DFT results

Ca2MnBr6 (P-31m), neutral Ca interstitial, 27-atom cell by r²SCAN+rVV10 -> total magnetization of the cell 13 μB, maximum spin magnetic moment on a single atom 4.601 μB
NiAs-type MgTe, vanadium incorporated on the magnesium sublattice, sublattice concentration 1/36 by r²SCAN+D3(BJ)-ATM -> total magnetization of the cell 3 μB, maximum spin magnetic moment on a single atom 2.773 μB